DFT results

[harmonic transition-state theory on rev-vdW-DF2] elementary step CH3C(O)O* + * → CH2C(O)O* + H* on Mo(110) (remark: this method missed its lab check on barriers): log₁₀ of the forward rate constant kf (s⁻¹) at 200 °C = 7.0, log₁₀ of the forward rate constant kf (s⁻¹) at 300 °C = 8.0, log₁₀ of the forward rate constant kf (s⁻¹) at 400 °C = 8.7, log10 kb (s⁻¹ per site, unit coverages) at 300 °C = 5.3
[harmonic transition-state theory on optB88-vdW//rev-vdW-DF2] CH3C(C)O(a) → CH3CO(a) + C(a) on the ruthenium (0001) surface (remark: the same calculation in rev-vdW-DF2 missed its lab check on barriers): log₁₀ of the forward rate constant kf (s⁻¹) at 200 °C = 7.5, log₁₀ of the forward rate constant kf (s⁻¹) at 300 °C = 8.4, log₁₀ of the forward rate constant kf (s⁻¹) at 400 °C = 9.1, log10 kb (s⁻¹ per site, unit coverages) at 300 °C = 6.6